Formula & Space group & Case & Functional & Remark & Density of states N(E) averaged over approximately EF ± 0.2 eV [states/eV per atom] \\
\hline
Ga4AgCa & C2/m & (110) surface, 10.2 Å thick film & v2-sregTM & doubtful: the cells may differ in a second way, such as a distortion that only some of them made, so their differences needn't come from the stated change & 0.399 \\
SnInPt2Ba & P21/m & (010) surface, 4.7 Å thick film & GGA-PBEsol & - & 0.486 \\